An O atom (bonded to S, and to Co of the surface) of intact adsorbed MeSO3H on clean Co(0001) (at a coverage of 1.19/nm²) was studied in r²SCAN+rVV10 (remark: at best metastable, as a reacted form is lower), where its d_O-S equals 1.46 Å, its r(O_ads–Co_surf) equals 2.10 Å and its height h above the top non-H atom of the adsorbate-free slab equals 2.2 Å.
An O atom (in OS; bonded to S) of reacted SOCl2 (split into ClOS (on Ir and O) and Cl (on Ir)) on Ir(111)-(2×2) with 0.25 ML of O in fcc sites (at a coverage of 0.98/nm²) was studied in r²SCAN+rVV10 (remark: other products may be lower), where its d_O-S equals 1.43 Å and its height h above the top non-H atom of the adsorbate-free slab equals 2.1 Å.